RPBE + a Boltzmann size-effect model run on Lu1 Ni2 Si2 in I4/mmm, orientation-averaged, single crystal, diffuse surface scattering (p = 0) (remark: not checked against measurements; its bulk resistivity comes from a calculation that missed its lab check) finished: resistivity of a 5 nm wide square wire at 295 K = 39.6 micro-ohm cm, resistivity of a 10 nm wide square wire at 295 K = 28.8 micro-ohm cm, resistivity of a 20 nm wide square wire at 295 K = 23.3 micro-ohm cm, resistivity of a 50 nm wide square wire at 295 K = 20.1 micro-ohm cm
r²SCAN + a Boltzmann size-effect model run on Cr3Si-type Mo3Sn, (110) single crystal, in-plane transport perpendicular to [001], fully diffuse surface scattering (p = 0) (remark: not checked against measurements; its bulk resistivity comes from a calculation that missed its lab check) finished: resistivity of a 5 nm wide square wire at 295 K = 36.1 micro-ohm cm, resistivity of a 10 nm wide square wire at 295 K = 26.5 micro-ohm cm, resistivity of a 20 nm wide square wire at 295 K = 21.8 micro-ohm cm
r²SCAN + a Boltzmann size-effect model run on Cu2 Sc1 Si2 in I4/mmm, orientation-averaged, single crystal, diffuse surface scattering (p = 0) (remark: not checked against measurements; its bulk resistivity comes from a calculation that missed its lab check) finished: resistivity of a 5 nm wide square wire at 295 K = 44.9 micro-ohm cm, resistivity of a 10 nm wide square wire at 295 K = 27.3 micro-ohm cm, resistivity of a 20 nm wide square wire at 295 K = 18.3 micro-ohm cm, resistivity of a 50 nm wide square wire at 295 K = 12.9 micro-ohm cm
r²SCAN + a Boltzmann size-effect model run on LiAg2Al in Fm-3m, (111) top surface, current along [10-1], single crystal with fully diffuse surfaces (remark: not checked against measurements; its bulk resistivity comes from a calculation that missed its lab check) finished: resistivity of a 5 nm wide square wire at 295 K = 23.3 micro-ohm cm, resistivity of a 10 nm wide square wire at 295 K = 13.9 micro-ohm cm, resistivity of a 20 nm wide square wire at 295 K = 9.17 micro-ohm cm
r²SCAN + a Boltzmann size-effect model run on Cu1 Ni1 Sb2 in P-3m1, single-crystalline, (11-20) top surface, I ∥ [0001], specularity parameter p = 0 at all surfaces (remark: not checked against measurements; its bulk resistivity comes from a calculation that missed its lab check) finished: resistivity of a 5 nm wide square wire at 295 K = 48.4 micro-ohm cm, resistivity of a 10 nm wide square wire at 295 K = 31.4 micro-ohm cm, resistivity of a 20 nm wide square wire at 295 K = 22.4 micro-ohm cm
r²SCAN + a Boltzmann size-effect model run on L12 VIr3, (001) single crystal, in-plane transport perpendicular to [100], fully diffuse surface scattering (p = 0) (remark: not checked against measurements; its bulk resistivity comes from a calculation that missed its lab check) finished: resistivity of a 5 nm wide square wire at 295 K = 33.7 micro-ohm cm, resistivity of a 10 nm wide square wire at 295 K = 22.1 micro-ohm cm, resistivity of a 20 nm wide square wire at 295 K = 16.3 micro-ohm cm
r²SCAN + a Boltzmann size-effect model run on cubic Laves phase Al2Y, orientation-averaged, single crystal, diffuse surface scattering (p = 0) (remark: not checked against measurements; its bulk resistivity comes from a calculation that missed its lab check) finished: resistivity of a 5 nm wide square wire at 295 K = 65.1 micro-ohm cm, resistivity of a 10 nm wide square wire at 295 K = 46.4 micro-ohm cm, resistivity of a 20 nm wide square wire at 295 K = 36.9 micro-ohm cm, resistivity of a 50 nm wide square wire at 295 K = 31.4 micro-ohm cm
r²SCAN + a Boltzmann size-effect model run on CrB-type WB, single-crystalline, (101) top surface, I ∥ [10-1], specularity parameter p = 0 at all surfaces (remark: not checked against measurements; its bulk resistivity comes from a calculation that missed its lab check) finished: resistivity of a 5 nm wide square wire at 295 K = 27.2 micro-ohm cm, resistivity of a 10 nm wide square wire at 295 K = 20.3 micro-ohm cm, resistivity of a 20 nm wide square wire at 295 K = 16.9 micro-ohm cm
r²SCAN + a Boltzmann size-effect model run on B2 PdIn, single-crystalline, (001) top surface, I ∥ [100], specularity parameter p = 0 at all surfaces (remark: not checked against measurements; its bulk resistivity comes from a calculation that missed its lab check) finished: resistivity of a 5 nm wide square wire at 295 K = 29.5 micro-ohm cm, resistivity of a 10 nm wide square wire at 295 K = 20.2 micro-ohm cm, resistivity of a 20 nm wide square wire at 295 K = 15.2 micro-ohm cm
r²SCAN + a Boltzmann size-effect model run on Ru2 Si2 Y1 in I4/mmm, single-crystalline, (111) top surface, I ∥ [1-10], specularity parameter p = 0 at all surfaces (remark: not checked against measurements; its bulk resistivity comes from a calculation that missed its lab check) finished: resistivity of a 5 nm wide square wire at 295 K = 41.6 micro-ohm cm, resistivity of a 10 nm wide square wire at 295 K = 30.5 micro-ohm cm, resistivity of a 20 nm wide square wire at 295 K = 24.5 micro-ohm cm
r²SCAN + a Boltzmann size-effect model run on A15 Mo3Ge, (111) single crystal, in-plane transport perpendicular to [10-1], fully diffuse surface scattering (p = 0) (remark: not checked against measurements; its bulk resistivity comes from a calculation that missed its lab check) finished: resistivity of a 5 nm wide square wire at 295 K = 32.6 micro-ohm cm, resistivity of a 10 nm wide square wire at 295 K = 23.5 micro-ohm cm, resistivity of a 20 nm wide square wire at 295 K = 19.1 micro-ohm cm
r²SCAN + a Boltzmann size-effect model run on Cu1 Mg2 in Fddd, top-surface normal (111), J ∥ [1-10], single crystal, p = 0, cell setting a < b < c (remark: not checked against measurements; its bulk resistivity comes from a calculation that missed its lab check) finished: resistivity of a 5 nm wide square wire at 295 K = 29.8 micro-ohm cm, resistivity of a 10 nm wide square wire at 295 K = 18.5 micro-ohm cm, resistivity of a 20 nm wide square wire at 295 K = 12.5 micro-ohm cm
PBEsol + a Boltzmann size-effect model run on Ca1 Ge2 Ni2 in I4/mmm, orientation-averaged, single crystal, diffuse surface scattering (p = 0) (remark: not checked against measurements; its bulk resistivity comes from a calculation that missed its lab check) finished: resistivity of a 5 nm wide square wire at 295 K = 36.7 micro-ohm cm, resistivity of a 10 nm wide square wire at 295 K = 26.8 micro-ohm cm, resistivity of a 20 nm wide square wire at 295 K = 22.0 micro-ohm cm, resistivity of a 50 nm wide square wire at 295 K = 19.2 micro-ohm cm
r²SCAN + a Boltzmann size-effect model run on HfNi2Si2 in I4/mmm, averaged over orientations, single crystal with fully diffuse surfaces (remark: not checked against measurements; its bulk resistivity comes from a calculation that missed its lab check) finished: resistivity of a 5 nm wide square wire at 295 K = 33.6 micro-ohm cm, resistivity of a 10 nm wide square wire at 295 K = 23.1 micro-ohm cm, resistivity of a 20 nm wide square wire at 295 K = 17.9 micro-ohm cm, resistivity of a 50 nm wide square wire at 295 K = 14.8 micro-ohm cm
r²SCAN + a Boltzmann size-effect model run on half-Heusler MgNiBi in F-43m, averaged over orientations, single crystal with fully diffuse surfaces (remark: not checked against measurements; its bulk resistivity comes from a calculation that missed its lab check) finished: resistivity of a 5 nm wide square wire at 295 K = 31.8 micro-ohm cm, resistivity of a 10 nm wide square wire at 295 K = 20.7 micro-ohm cm, resistivity of a 20 nm wide square wire at 295 K = 15.1 micro-ohm cm, resistivity of a 50 nm wide square wire at 295 K = 11.9 micro-ohm cm
r²SCAN + a Boltzmann size-effect model run on rock-salt NbC in Fm-3m, (110) top surface, current along [1-10], single crystal with fully diffuse surfaces (remark: not checked against measurements; its bulk resistivity comes from a calculation that missed its lab check) finished: resistivity of a 5 nm wide square wire at 295 K = 38.2 micro-ohm cm, resistivity of a 10 nm wide square wire at 295 K = 30.9 micro-ohm cm, resistivity of a 20 nm wide square wire at 295 K = 27.6 micro-ohm cm
r²SCAN + a Boltzmann size-effect model run on Si1 Zr2 in I4/mcm, (001) single crystal, in-plane transport perpendicular to [100], fully diffuse surface scattering (p = 0) (remark: not checked against measurements; its bulk resistivity comes from a calculation that missed its lab check) finished: resistivity of a 5 nm wide square wire at 295 K = 91.1 micro-ohm cm, resistivity of a 10 nm wide square wire at 295 K = 60.7 micro-ohm cm, resistivity of a 20 nm wide square wire at 295 K = 45.4 micro-ohm cm
r²SCAN + a Boltzmann size-effect model run on Be1 Pd2 in I4/mmm, single-crystalline, (110) top surface, I ∥ [1-10], specularity parameter p = 0 at all surfaces (remark: not checked against measurements; its bulk resistivity comes from a calculation that missed its lab check) finished: resistivity of a 5 nm wide square wire at 295 K = 21.4 micro-ohm cm, resistivity of a 10 nm wide square wire at 295 K = 12.3 micro-ohm cm, resistivity of a 20 nm wide square wire at 295 K = 7.57 micro-ohm cm
r²SCAN + a Boltzmann size-effect model run on Ni1 Si1 in Pmmn, (111) top surface, in-plane current perpendicular to [1-10], single crystal, fully diffuse surfaces, setting with a < b (remark: not checked against measurements; its bulk resistivity comes from a calculation that missed its lab check) finished: resistivity of a 5 nm wide square wire at 295 K = 28.8 micro-ohm cm, resistivity of a 10 nm wide square wire at 295 K = 18.3 micro-ohm cm, resistivity of a 20 nm wide square wire at 295 K = 12.9 micro-ohm cm
r²SCAN+SOC + a Boltzmann size-effect model run on Rh2 Si1 in Pnma, orientation-averaged, single crystal, diffuse surface scattering (p = 0) (remark: not checked against measurements; its bulk resistivity comes from a calculation that missed its lab check) finished: resistivity of a 5 nm wide square wire at 295 K = 93.4 micro-ohm cm, resistivity of a 10 nm wide square wire at 295 K = 77.5 micro-ohm cm, resistivity of a 20 nm wide square wire at 295 K = 69.8 micro-ohm cm, resistivity of a 50 nm wide square wire at 295 K = 65.4 micro-ohm cm
r²SCAN + a Boltzmann size-effect model run on A15 Mo3Si, (110) single crystal, in-plane transport perpendicular to [001], fully diffuse surface scattering (p = 0) (remark: not checked against measurements; its bulk resistivity comes from a calculation that missed its lab check) finished: resistivity of a 5 nm wide square wire at 295 K = 30.6 micro-ohm cm, resistivity of a 10 nm wide square wire at 295 K = 21.6 micro-ohm cm, resistivity of a 20 nm wide square wire at 295 K = 17.1 micro-ohm cm
r²SCAN + a Boltzmann size-effect model run on alpha-ThSi2-type LaSi2 in I41/amd, (111) top surface, current in that plane and perpendicular to [1-10], single crystal with fully diffuse surfaces (remark: not checked against measurements; its bulk resistivity comes from a calculation that missed its lab check) finished: resistivity of a 5 nm wide square wire at 295 K = 57.4 micro-ohm cm, resistivity of a 10 nm wide square wire at 295 K = 39.9 micro-ohm cm, resistivity of a 20 nm wide square wire at 295 K = 31.4 micro-ohm cm
r²SCAN + a Boltzmann size-effect model run on B20 RhSi, single-crystalline, (111) top surface, I ∥ [10-1], specularity parameter p = 0 at all surfaces (remark: not checked against measurements; its bulk resistivity comes from a calculation that missed its lab check; leaves out conduction by topological surface states) finished: resistivity of a 5 nm wide square wire at 295 K = 232 micro-ohm cm, resistivity of a 10 nm wide square wire at 295 K = 150 micro-ohm cm, resistivity of a 20 nm wide square wire at 295 K = 107 micro-ohm cm
r²SCAN + a Boltzmann size-effect model run on theta-CuGa2, (110) single crystal, in-plane transport perpendicular to [1-10], fully diffuse surface scattering (p = 0) (remark: not checked against measurements; its bulk resistivity comes from a calculation that missed its lab check) finished: resistivity of a 5 nm wide square wire at 295 K = 33.0 micro-ohm cm, resistivity of a 10 nm wide square wire at 295 K = 21.4 micro-ohm cm, resistivity of a 20 nm wide square wire at 295 K = 15.3 micro-ohm cm